DFT results

Formula	System	Method	Remark	In 3d core-level binding energy shift relative to the In average in the defect-free film [eV]
InGaZnO4 (amorphous, low density, 5.24 g/cm³)	In atom (neighbours O at 2.04, 2.09, 2.16, 2.21, 2.38 and 2.43 Å; nearest metal Ga at 3.07 Å), defect-free, quenched sample 7	LAK ΔSCF on r2SCAN geometries	not checked against measurements; a learned potential made the glass	-0.14